compound & symmetry & theory & result \\
\hline
AgMg3S4 & Pm-3m, no. 221 & r2SCAN meta-GGA & ε_2 at 0.5 eV excluding the intraband (Drude) term 8.6; ε_2 at 0.75 eV excluding the intraband (Drude) term 10; ε_2 at 1 eV excluding the intraband (Drude) term 2.8; ε_2 at 1.25 eV excluding the intraband (Drude) term 0.98; ε_2 at 1.5 eV excluding the intraband (Drude) term 1.1; ε_2 at 2 eV excluding the intraband (Drude) term 1.5 \\
C26H28N4O10 & P-1, no. 2 & r2SCAN+rVV10 & avg. Bader charge (C) 0.55 e; avg. Bader charge (H) 0.12 e; avg. Bader charge (O) -1.23 e; avg. Bader charge (N) -1.29 e \\
Cm2O2Se & P-3m1, no. 164 & r2SCAN meta-GGA & mean atomic basin volume of curium from Bader analysis 18.3 Å3; mean Bader basin volume V_Bader of O 14.0 Å3; mean Bader basin volume V_Bader of Se 29.6 Å3 \\
CeCu2Zn3 & P6/mmm, no. 191 & r2SCAN meta-GGA & bandwidth of hyperbolic dispersion 0.00 eV; average interband ε₂ between 800 and 2500 nm 43 \\